LaMnGa (P4/nmm) was studied in DFT (PBEsol) (remark: not the ground state), where its C13 equals 47.14 GPa, its C33 equals 79.77 GPa, its C44 equals 10.07 GPa, its maximum site-projected spin moment equals 2.559 Bohr magnetons, its Hill-averaged Poisson ratio equals 0.350 and its speed of sound (longitudinal, polycrystalline) equals 3.584 km s⁻¹.
Ag2In2Se3S (Pm) (uniaxial ε_[010] = +2%, ε⊥ = 0) was studied in DFT (r2SCAN) (remark: without LO-TO splitting), where its highest phonon wavenumber at q = 0 (without LO–TO splitting) equals 336 cm-1.
Cd3ZnS3Se (P3m1) was studied in DFT (PBEsol), where its ΔHf equals -0.64 eV/atom.
TiGe (P2_13) was studied in DFT (r2SCAN), where its mean atomic volume equals 16.3 Å3/atom.